LAK run on rhombohedral PtAl₄ [R3̄m], fixed NiAl₄ cell finished: density of electronic states g(E) within roughly 0.2 eV on either side of the Fermi level = 0.328 states/eV per atom
HSE06 hybrid DFT run on monoclinic Nb₂WTiC₄ [Cm] finished: density of electronic states g(E) within roughly 0.2 eV on either side of the Fermi level = 0.350 states/eV per atom
AM05 run on tetragonal TaNi₂Ga [P4/mmm], fixed VNi₂Ga cell finished: density of electronic states g(E) within roughly 0.2 eV on either side of the Fermi level = 0.636 states/eV per atom, Fermi-surface average of v_F = 4.633 10⁵ m/s
GGA-PBEsol run on tetragonal TiPt₃ [I4/mmm], fixed TiAl₃ cell finished: density of electronic states g(E) within roughly 0.2 eV on either side of the Fermi level = 0.663 states/eV per atom, Fermi-surface average of v_F = 3.329 10⁵ m/s, Drude ħω_p (rms average over x, y and z) = 4.242 eV, ω_p (basal plane) = 4.081 eV, intraband plasma frequency ω_p (E ∥ c) = 4.548 eV, mean ρ_0 × λ over crystal directions = 13.12 10⁻¹⁶ Ω m²
GGA-PBEsol run on tetragonal Pd₃In₂ [I4/mmm] finished: density of electronic states g(E) within roughly 0.2 eV on either side of the Fermi level = 0.342 states/eV per atom, Hill-averaged shear modulus G_H = 24.57 GPa, Young's modulus (Voigt–Reuss–Hill average) = 69.82 GPa, single-crystal elastic constant C11 = 153.2 GPa, single-crystal elastic constant C12 = 152.6 GPa, single-crystal elastic constant C13 = 127.8 GPa
DFT-LDA run on inverse Heusler Ti₂CoSi finished: density of electronic states g(E) within roughly 0.2 eV on either side of the Fermi level = 0.878 states/eV per atom, Fermi-surface average of v_F = 1.385 10⁵ m/s, spin polarisation in the vicinity of the Fermi level = 27.17 %, Hill-averaged shear modulus G_H = 50.10 GPa, Young's modulus (Voigt–Reuss–Hill average) = 137.4 GPa, single-crystal elastic constant C11 = 245.1 GPa
BLYP run on hexagonal CaYPt₄Zn₂ [P6̄m2] finished: density of electronic states g(E) within roughly 0.2 eV on either side of the Fermi level = 0.394 states/eV per atom
r²SCAN+SOC run on rhombohedral ScCu₂Ga₄ [R3̄m] finished: density of electronic states g(E) within roughly 0.2 eV on either side of the Fermi level = 0.263 states/eV per atom
r2SCAN meta-GGA run on cubic TiPtCu₄ [F4̄3m], applied [110]–[001] shear of +4.5% finished: density of electronic states g(E) within roughly 0.2 eV on either side of the Fermi level = 0.350 states/eV per atom, strain energy E_s = 5.382 meV atom⁻¹, τ_shear = 3.230 GPa
GGA-PBEsol run on NbNi4Ga [C2/m] finished: density of electronic states g(E) within roughly 0.2 eV on either side of the Fermi level = 0.655 states/eV per atom, Hill-averaged shear modulus G_H = 67.36 GPa, Young's modulus (Voigt–Reuss–Hill average) = 182.2 GPa, Poisson's ratio from the Hill-averaged bulk and shear moduli = 0.352, longitudinal sound velocity v_l (polycrystalline) = 5.682 km/s, S-wave velocity of the polycrystalline material = 2.716 km/s
PBEsol+SOC run on tetragonal CoMn₃Ni₄ [P4/mmm] (remark: not the ground state) finished: density of electronic states g(E) within roughly 0.2 eV on either side of the Fermi level = 1.346 states/eV per atom, highest spin magnetic moment among all atomic sites = 1.731 μ_B, max. abs. orbital moment on a single atom = 0.079 μ_B
optB88-vdW run on rhombohedral MgMoBr₆ [R3̄] finished: density of electronic states g(E) within roughly 0.2 eV on either side of the Fermi level = 0.491 states/eV per atom, spin polarisation in the vicinity of the Fermi level = 100 %, highest spin magnetic moment among all atomic sites = 1.822 μ_B
r²SCAN-L run on trigonal VWP₂ [P3̄m1] finished: density of electronic states g(E) within roughly 0.2 eV on either side of the Fermi level = 0.476 states/eV per atom, Fermi-surface average of v_F = 3.843 10⁵ m/s
r²SCAN+SOC run on trigonal Hf₃C₂N [P3̄m1], applied [0001]–[11̄00] shear of +3.6% finished: density of electronic states g(E) within roughly 0.2 eV on either side of the Fermi level = 0.148 states/eV per atom, strain energy E_s = 9.916 meV atom⁻¹, τ_shear = 7.401 GPa
optB88-vdW run on MnCo [Pmma] finished: density of electronic states g(E) within roughly 0.2 eV on either side of the Fermi level = 1.031 states/eV per atom, Fermi-surface average of v_F = 2.739 10⁵ m/s
rSCAN run on rhombohedral La₂Al₂Te [R3̄m] finished: density of electronic states g(E) within roughly 0.2 eV on either side of the Fermi level = 0.464 states/eV per atom
rVV10 run on cubic IrGe₂ [Fm3̄m] finished: density of electronic states g(E) within roughly 0.2 eV on either side of the Fermi level = 0.402 states/eV per atom, Fermi-surface average of v_F = 7.312 10⁵ m/s
BEEF-vdW run on rhombohedral Lu₂NO [R3̄m] finished: density of electronic states g(E) within roughly 0.2 eV on either side of the Fermi level = 0.243 states/eV per atom, Fermi-surface average of v_F = 7.856 10⁵ m/s, Drude ħω_p (rms average over x, y and z) = 5.827 eV, ω_p (basal plane) = 6.104 eV, intraband plasma frequency ω_p (E ∥ c) = 5.231 eV, mean ρ_0 × λ over crystal directions = 12.55 10⁻¹⁶ Ω m²
HSE12s run on rhombohedral Y₂CrN [R3̄m], biaxially strained by +3% in the (0001) plane finished: density of electronic states g(E) within roughly 0.2 eV on either side of the Fermi level = 0.316 states/eV per atom, spin polarisation in the vicinity of the Fermi level = 9.19 %, highest spin magnetic moment among all atomic sites = 4.485 μ_B, strain energy E_s = 21.84 meV atom⁻¹, average in-plane stress (tensile positive) = 5.426 GPa
PBEsol+SOC run on tetragonal Fe₆ZnGe [P4/mmm], biaxially strained by -0.8% in the (001) plane finished: density of electronic states g(E) within roughly 0.2 eV on either side of the Fermi level = 0.542 states/eV per atom, highest spin magnetic moment among all atomic sites = 2.436 μ_B, max. abs. orbital moment on a single atom = 0.062 μ_B
TM run on cubic SrAg [Pm3̄m], fixed SrMg cell finished: density of electronic states g(E) within roughly 0.2 eV on either side of the Fermi level = 0.919 states/eV per atom, Fermi-surface average of v_F = 5.429 10⁵ m/s
r2SCAN meta-GGA run on Mg2Ni3As [R-3m] finished: density of electronic states g(E) within roughly 0.2 eV on either side of the Fermi level = 0.514 states/eV per atom, Drude ħω_p (rms average over x, y and z) = 4.977 eV, ω_p (basal plane) = 3.522 eV, intraband plasma frequency ω_p (E ∥ c) = 7.035 eV, mean ρ_0 × λ over crystal directions = 11.04 10⁻¹⁶ Ω m², ρ_0λ within the basal plane = 18.45 10⁻¹⁶ Ω m²
vdW-DF-C09 run on cubic WMnNiAl [F4̄3m], applied [001]–[110] shear of +1.5% finished: density of electronic states g(E) within roughly 0.2 eV on either side of the Fermi level = 1.163 states/eV per atom, Fermi-surface average of v_F = 2.494 10⁵ m/s, strain energy E_s = 1.138 meV atom⁻¹, τ_shear = 1.874 GPa
r²SCAN+rVV10 run on WZrS2Se2 [P3m1], +1.6% biaxial strain in the (0001) plane finished: density of electronic states g(E) within roughly 0.2 eV on either side of the Fermi level = 0.313 states/eV per atom, strain energy E_s = 7.396 meV atom⁻¹, average in-plane stress (tensile positive) = 3.341 GPa